Simulation summary

zinc metasilicate (ZnSiO3) [Pnc2], (010) slab, 14.4 Å slab by r2SCAN+D3(BJ)-ATM -> specific surface energy 1.11 J m-2
TaPO5 [P4/nmm] by MACE-MPA-0 (machine-learned potential) -> compression modulus 121 GPa
Y6Ga6SeS2 [C2/m] by BEEF-vdW (remark: doubtful: it includes the strain energy of another functional's geometry) -> formation energy referenced to the R-3m phases of Y2Ga2Se and Y2Ga2S 3.258 meV atom⁻¹
Ag-Ga-Al compound Ag2GaAl6 [C2/m] by DFT-r2SCAN -> volume per atom 16.5 Å³/atom
HfWO4 (hafnium tungsten oxide) [I41md], (110) slab, 7.2 Å slab by WC -> CBM depth below vacuum 3.95 eV
Ni-Co-Cu compound Ni5Co2Cu4 [Cm] by DFT-r2SCAN -> magnetic moment 0.60 Bohr magnetons per atom
(010)-oriented Cr2Ag2SbS6 surface [C2/m], 10.7 Å slab by PBEsol+U+SOC -> magnetic moment 0.45 Bohr magnetons per atom
(010)-oriented PtGeTe surface [Pca21], 6.3 Å slab by DFT-r2SCAN -> avg. NN distance r_NN 2.533 Å, film thickness measured between the outermost atomic centers 4.606 Å, minimum interatomic distance 2.474 Å
alpha-PbO2-type germanium oxide [Pbcn] by DFT-PBEsol -> electron effective mass 0.22 m_0
Ba2ZnSi2O7 [C2/c], Rb_Ba, dopant: Rb, 12.5% by DFT-HSE06 -> calculated largest eigenvalue gap in the neighborhood of the Fermi level 4.659 eV, calculated occupied-unoccupied gap 1.120 eV, net spin magnetic moment per cell 1 Bohr magnetons, largest local magnetic moment (spin contribution) 0.483 Bohr magnetons
manganese aluminum (MnAl) [Pm-3m], Mg_Mn, sublattice concentration 1/16 by DFT-r2SCAN (remark: doubtful) -> net spin magnetic moment per cell 48.22 Bohr magnetons
VInF3 [C2/m], (110) surface, 11.1 Å film by vdW-DF -> magnetic moment 0.51 Bohr magnetons per atom
La-Ir-Rh-Au compound La4Ir3RhAu2 [Cm] by DFT-PBEsol -> compression modulus 97 GPa
(311)-oriented L12 VRh3 surface, 5.7 Å slab by DFT-r2SCAN -> avg. NN distance r_NN 2.436 Å, film thickness measured between the outermost atomic centers 4.488 Å, minimum interatomic distance 2.332 Å
Fr2CdSe2 (francium cadmium selenide) [Ibam] by DFT-r2SCAN -> lattice parameter a 7.759 Å, unit-cell parameter b 14.86 Å, lattice parameter c 7.061 Å
Fe-Co-Pt compound Fe3Co2Pt [P-3m1] by DFT-r2SCAN -> lowest zone-centre optic mode frequency (negative when imaginary) 129.6 cm-1
rutile-type iridium dioxide by DFT (LDA) -> electronic density of states near the Fermi level (within about 0.4 eV) 0.480 states/eV per atom
BaAu2SnSe3S [P1] by DD-RSH-CAM -> calculated E_gap 2.12 eV
rubidium hexaiodopalladate (Rb2PdI6) [I4/m] by DFT-r2SCAN (remark: doubtful) -> hole effective mass (harmonic mean over directions) 1.027 m_0
Ti-Mo compound Ti3Mo [Imma] by EAM (force field) (remark: doubtful) -> Hill shear modulus 52.29 GPa, VRH Young's modulus 139.1 GPa, Poisson's ratio from the Hill-averaged bulk and shear moduli 0.330, speed of sound (longitudinal, polycrystalline) 5.947 km/s, v_t (polycrystal) 2.997 km/s, θ_D from elastic constants 388.5 K [experimental value: Ti0.75Mo0.25 (alloy, bcc (β), Im-3m): Debye temperature 320 K (calorimetric, low-temperature specific heat)]
Pt-Ag compound Pt4Ag [I4/m], (100) slab, 9.4 Å slab by DFT-r2SCAN -> specific surface energy 1.97 J m-2
Y-Hf-Pt-Ga compound YHfPt4Ga2 [P-6m2], (11-20) slab, 4.3 Å slab by DFT-r2SCAN -> avg. NN distance r_NN 2.606 Å, film thickness measured between the outermost atomic centers 2.136 Å, minimum interatomic distance 2.553 Å
η-Ti4Cu2O by DFT-HSE06 -> electronic density of states near the Fermi level (within about 0.4 eV) 0.336 states/eV per atom, spin polarisation in the vicinity of the Fermi level -11.08 %, largest local magnetic moment (spin contribution) 0.489 Bohr magnetons
Zn3V2O8 [Cmce], Ti substituting for Zn (site 2 of 2), 1 in 6 by DFT-r2SCAN -> net spin magnetic moment per cell 2 Bohr magnetons, largest local magnetic moment (spin contribution) 0.648 Bohr magnetons